Calculated properties

ThRb2Cl4F2 (space group C2/m) | HSE06 hybrid DFT | calculated E_g^dir: 6.47 eV | calculated SOC-corrected band gap: 6.32 eV | calculated smallest same-k valence-to-conduction gap with SOC: 6.46 eV
SrSnP2O8 (space group C2/c) | GW (G0W0@r2SCAN) | calculated E_g^dir: 7.47 eV | Z(VBM): 0.80 | quasiparticle weight at the conduction band minimum: 0.85 | calculated SOC-corrected band gap: 7.27 eV | calculated smallest same-k valence-to-conduction gap with SOC: 7.47 eV; vs expt.: SrSnP2O8 (phase not stated): optical gap = 3.76 eV (UV absorption edge, UV-Vis absorption)
LuPrSe3 (space group Cmcm) | HSE06 hybrid DFT (remark: 4f levels left out) | calculated E_g^dir: 1.57 eV
K2NaMnO4 (space group Fddd) | r2SCAN+U | calculated E_g^dir: 2.43 eV
Sc(HCO2)3 (scandium formate) (space group R-3c) | r2SCAN+rVV10 | calculated E_g^dir: 4.20 eV
Ba5PuN4H2 (space group Amm2) | HSE06 hybrid DFT | calculated E_g^dir: 2.12 eV
NiTeO4 (space group P2/m) | HSE06 hybrid DFT | calculated E_g^dir: 2.60 eV | calculated SOC-corrected band gap: 2.60 eV
InNaCs2F6 (space group Fm-3m) | HSE06 hybrid DFT | calculated E_g^dir: 7.87 eV | calculated SOC-corrected band gap: 7.79 eV